Computed values

* Rb2PbGeCl6 (space group P1, triclinic): r²SCAN+rVV10 nearest-neighbour bond length d(Ge–Cl) 2.54 Å, nearest-neighbour bond length d(Pb–Cl) 2.77 Å, nearest-neighbour bond length d(Rb–Cl) 3.30 Å
* FeCo14Ga (space group Cmmm): r2SCAN NN Co–Co separation 2.40 Å, nearest-neighbour bond length d(Co–Ga) 2.44 Å, nearest-neighbour bond length d(Fe–Co) 2.44 Å
* YMg3Ni2 (space group C2/m, monoclinic): r2SCAN NN Ni–Ni separation 2.30 Å, nearest-neighbour bond length d(Mg–Ni) 2.60 Å, nearest-neighbour bond length d(Y–Ni) 2.72 Å
* VMnCo2 (space group P4/mmm, tetragonal): r2SCAN NN Co–Co separation 2.50 Å, nearest-neighbour bond length d(V–Mn) 2.50 Å
* LaRh2Sn2 (space group P4/nmm, tetragonal): r2SCAN nearest-neighbour bond length d(Rh–Sn) 2.59 Å, nearest-neighbour bond length d(La–Rh) 3.44 Å
* Cs4RbNp3O12 (space group I4/mmm, tetragonal): r²SCAN+U nearest-neighbour bond length d(Np–O) 1.83 Å, nearest-neighbour bond length d(Rb–O) 2.65 Å, nearest-neighbour bond length d(Cs–O) 3.18 Å
* CuGa2O4 (copper(II) gallate) (space group I4_1/amd, tetragonal): r²SCAN+U nearest-neighbour bond length d(Cu–O) 1.97 Å, nearest-neighbour bond length d(Ga–O) 1.98 Å
* Ba4Eu4Zn3PtO15 (space group P6_3mc, hexagonal): r2SCAN nearest-neighbour bond length d(Zn–O) 1.92 Å, nearest-neighbour bond length d(Pt–O) 1.99 Å, nearest-neighbour bond length d(Eu–O) 2.31 Å, nearest-neighbour bond length d(Ba–O) 2.73 Å
* Cu2CoF8 (space group P-1, triclinic): r²SCAN+U+rVV10 nearest-neighbour bond length d(Co–F) 1.84 Å, nearest-neighbour bond length d(Cu–F) 1.88 Å
* ScRhCuZn (space group F-43m, cubic): r2SCAN nearest-neighbour bond length d(Rh–Zn) 2.67 Å, nearest-neighbour bond length d(Sc–Cu) 2.67 Å, nearest-neighbour bond length d(Sc–Rh) 2.67 Å
* Sr2PtTiO6 (space group P2_1/c, monoclinic): r2SCAN nearest-neighbour bond length d(Ti–O) 1.95 Å, nearest-neighbour bond length d(Pt–O) 2.00 Å, nearest-neighbour bond length d(Sr–O) 2.54 Å
* NaLiCuF4 (space group Imma): r²SCAN+U nearest-neighbour bond length d(Cu–F) 1.88 Å, nearest-neighbour bond length d(Li–F) 1.92 Å, nearest-neighbour bond length d(Na–F) 2.16 Å
* Na3Hg2IrO6 (space group C2/m): r2SCAN nearest-neighbour bond length d(Ir–O) 1.96 Å, nearest-neighbour bond length d(Na–O) 2.31 Å, nearest-neighbour bond length d(Hg–O) 2.35 Å
* Sc4NBr3Cl2 (space group C2/m, monoclinic): r2SCAN nearest-neighbour bond length d(Sc–N) 2.14 Å, nearest-neighbour bond length d(Sc–Cl) 2.55 Å, nearest-neighbour bond length d(Sc–Br) 2.71 Å
* RuPd2Pt (space group P4mm, tetragonal): r2SCAN nearest-neighbour bond length d(Ru–Pt) 2.68 Å, nearest-neighbour bond length d(Ru–Pd) 2.69 Å, NN Pd–Pd separation 2.74 Å
* LaCu4Al2 (space group I4/mmm, tetragonal): r2SCAN NN Cu–Cu separation 2.45 Å, NN Al–Al separation 2.62 Å, nearest-neighbour bond length d(La–Cu) 2.84 Å